crystal, symmetry, case, theory, result, measured
CoPd, R-3m, at 6 GPa, PBEsol+SOC, total magnetic moment per atom 1.07 μB per atom, "CoPd (Fm-3m) at ambient pressure: saturation moment per atom 1.16 μB (extrapolated to 0 K and infinite field, magnetic induction)"
SnPt₂O₆, C2/m, +1.5% shear deformation between [001] and [010], r2SCAN+D3(BJ), calculated band gap 1.83 eV, -